DFT results

ScGaAl₂N₄ (No. 156) was studied in DFT-LDA, where its electron effective mass equals 0.94 m_e.
Sr3FeIrO6 (R-3c) was studied in GGA-PBE (remark: doubtful: the gap is so narrow that the bands may be inverted), where its electron effective mass equals 0.52 m_e.